First-principles data

a bilayer of GaSe-type Ga2SSe (Se-Ga-Ga-S from the bottom) on SnS2 in AbC CaaC stacking, sites lettered from the bottom, anions in capitals, strained to a common lattice
functional: r2SCAN+rVV10
remark: not checked against measurements
energy relative to AbC AbbA stacking: 66.51 meV per unit cell
interlayer distance between facing atomic planes: 3.858 Å
electrostatic potential offset between vacuum plateaus (top minus bottom): -213.6 mV

bilayer of GaSe-type GaInS2 (S-Ga-In-S from the bottom) on ZrS2 in AbC CaaC stacking, stacking listed bottom to top, anions in uppercase, layers strained to a common in-plane lattice constant
functional: HSE06-D3(BJ) on r2SCAN+rVV10 geometries
remark: not checked against measurements; sensitive to the layer spacing, which this method didn't relax
energy relative to AbC AbbA stacking: 111.55 meV per unit cell